crystal & symmetry & case & functional & remark & result \\
\hline
chalcopyrite silver gallium ditelluride & - & Fe$_\text{Ag}$ center, 1 in every 8 substituted & PBEsol & - & calculated HOMO-LUMO energy gap ΔE$_{HL}$ 0.000 eV \\
CrZrTaC$_{3}$ & Imm2 & - & MACE-MPA-0 (machine-learned potential) & - & heat of formation -0.43 eV per atom \\
TiSn$_{4}$S$_{5}$Se$_{5}$ & - & P$_\text{S}$ center (site 1 of 5) in a sheet, 1 in every 10 substituted & HSE03 & doubtful & work function φ 6.36 eV \\
IrPdGe$_{2}$ & Pmn2$_{1}$ & (100) face, 5.4 Å thick & HSE06 & doubtful: it includes the strain energy of another functional's geometry & surface energy γ 1.59 J m-2 \\